According to DFT-PBEsol, orthorhombic Al2LaSiSn [Cmcm, #63] (remark: doubtful: the cell and its end members may not have kept one structure) has an alloy formation enthalpy from the I4/mmm parent compounds LaAl2Si2 and LaAl2Sn2 of 31.82 meV atom⁻¹.
According to mBEEF, orthorhombic Al4La2SiSn3 [Amm2, #38] (remark: doubtful: the cell and its end members may not have kept one structure) has an alloy formation enthalpy from the I4/mmm parent compounds LaAl2Si2 and LaAl2Sn2 of 9.007 meV atom⁻¹.